clean Ru(0001), surface Ru atom (bonded to 9 Ru, and to C and W of the adsorbate; level with the adsorbate-free surface's top heavy atom) beside intact adsorbed W(CO)6, surface coverage 0.99 nm⁻²
functional: PBEsol ΔSCF on r2SCAN+rVV10 geometries
remark: its lab check passed, but had no case like this; at best metastable, as a reacted form is lower
Ru 3d5/2 core-electron binding energy (CEBE) from EF on a scale anchored to one measured line: 279.68 eV
Ru 3d5/2 CLS relative to the substrate component: -0.31 eV

bare RuAl (110) substrate, surface Ru atom (bonded to 6 Al and 4 Ru, and to Cl and Mo of the adsorbate; 0.3 Å above the adsorbate-free surface's top heavy atom) beside reacted MoO2Cl2 (split into Cl2MoO (on Al and Ru) and O (on Al and Ru)), surface coverage 1.00 nm⁻²
functional: RPBE ΔSCF on r2SCAN+rVV10 geometries
remark: its lab check passed, but had no case like this; its calibration, in a metal, may not carry over; other products may be lower
Ru 3d5/2 core-electron binding energy (CEBE) from EF on a scale anchored to one measured line: 279.17 eV